Calculated properties

Q: What does r²SCAN give for the Sc8C4N (0001) surface (R-3m) (terminated by a half layer of N over 3 Sc)?
A: The mean of the two principal surface stresses (tension positive) is -1.4 N/m.

Q: What does DD-RSH-CAM give for interstitial H in Ba3Sc4O9 (R-3m)?
A: The (+1/-1) level relative to the valence band maximum is 3.93 eV and the (+1/-1) level's depth below the conduction band minimum is 2.17 eV.

Q: What does r²SCAN give for the (110) surface of BaPt(PO4)2 (C2/m) (ending in O over P, O and 2 O, from the bulk band edges)?
A: The electron affinity is 6.6 eV.

Task: estimate the HSE06 result for Pd on La's site in LaPdSbO6 (P312) (remark: further charges may be stable).
Answer: (+3/+1) level relative to the valence band maximum 0.27 eV, (+3/+1) level's depth below the conduction band minimum 3.28 eV, (+1/0) level relative to the valence band maximum 0.65 eV, (+1/0) level's depth below the conduction band minimum 2.90 eV, (0/-1) level relative to the valence band maximum 0.82 eV and (0/-1) level's depth below the conduction band minimum 2.73 eV

Task: estimate the r²SCAN result for a neutral Zr vacancy in Zr2NiP (P21/m) (site 2e at 0.22 0.25 0.42, Zr-rich).
Answer: formation energy E_f 4.0 eV

Q: What does r²SCAN with HSE06 band edges give for interstitial Ru in Ru3Al2Si3 (P-1) (in the growth that favours it most)?
A: The formation energy for E_F in the middle of the band gap is 2.73 eV.

Task: estimate the HSE06 result for the YAg3Te3 (10-10) surface (R-3) (terminated by a half layer of YAg3Te3 over YAg3Te3, from the bulk band edges).
Answer: electron affinity 3.3 eV

Task: estimate the HSE06 result for the O_F defect in BaCuSeF (P4/nmm).
Answer: (0/-1) level relative to the valence band maximum 0.10 eV and (0/-1) level's depth below the conduction band minimum 2.45 eV

Task: estimate the r²SCAN+U result for a random alloy of SrGe0.25V0.75O3 (Pm-3m).
Answer: mean absolute spin magnetic moment within V atomic spheres 0.80 μ_B

Task: estimate the r²SCAN with HSE06 band edges result for the V_Rh defect in half-Heusler ZrRhSb (optimal growth conditions for forming the defect).
Answer: formation energy at the VBM for charge state +1 0.39 eV, formation energy at the VBM for charge state 0 1.47 eV, formation energy at the VBM for charge state -1 2.54 eV, formation energy at the VBM for charge state -2 3.75 eV and formation energy at the VBM for charge state -3 4.99 eV

Task: estimate the r²SCAN result for the DyNiSb2 (0 0 1) surface (P4/nmm) (terminated by a half layer of Sb over Dy).
Answer: specific surface energy 0.8 J/m²

Task: estimate the r²SCAN result for V2S3 (P21/m).
Answer: shortest V–S bond length 2.27 Å

Q: What does r²SCAN with HSE06 band edges give for the Mo_i defect in β-HfMo2O8 (C2/c)?
A: The no. of unpaired e⁻ (charge +6) is 0.00 and the no. of unpaired e⁻ (charge +5) is 1.

Q: What does r²SCAN give for a dilute As solute in TiP-type ZrP (remark: it replaces P; with a chemical potential of -2.41 eV for the replaced atom)?
A: The solution energy E_sol (elemental solute reference) is -2.14 eV.

Task: estimate the r²SCAN result for the ordered Sr0.5Ca0.5GaN (1 1 0) surface (P4mm) (terminated by SrCaGa2N2 over SrCaGa2N2).
Answer: vacuum work function 3.0 eV

Q: What does r²SCAN+rVV10 with HSE06 band edges give for ZnBeTe2 (Pmn21)?
A: The p-type limit of E_F − E_V is -0.85 eV and the n-type pinning energy below the conduction band minimum is 0.87 eV.

Task: estimate the r²SCAN result for the neutral V_Ir defect in 6H-Ba3CaIr2O9 (C2/c) (under iridium-rich conditions).
Answer: formation energy E_f 5.5 eV

Task: estimate the r²SCAN result for the antiperovskite Ti3InC (1 1 0) surface (terminated by 2 Ti over TiInC).
Answer: vacuum work function 3.3 eV

Q: What does HSE06 give for C10H10O5Pb (P-1)?
A: The theoretical 1L band gap is 5.04 eV.

Q: What does r²SCAN give for the WMn2B4 (0 1 1) surface (Immm) (terminated by a half layer of W over Mn)?
A: The outward relaxation of surface W atoms relative to the slab center is -0.23 Å.

Q: What does r²SCAN give for a random alloy of Al0.5Sc0.5F3 (R-3c)?
A: The volume is 13 Å³/atom.

Task: estimate the r²SCAN with HSE06 band edges result for the N_S defect in Cu2CdSnSe2S2 (C2) (optimal growth conditions for forming the defect).
Answer: formation energy for E_F in the middle of the band gap 2.94 eV

Task: estimate the r²SCAN+rVV10 result for the Ag2BeSnSe4 (0 0 1) surface (I-42m) (terminated by a half layer of Ag over 2 Se).
Answer: mean of the two principal surface stresses (tension positive) -0.7 N/m

Q: What does r²SCAN give for the (0001) surface of KScMo2O8 (P-3m1) (ending in half a plane of KO2 over Mo)?
A: The mean of the two principal surface stresses (tension positive) is -0.2 N/m.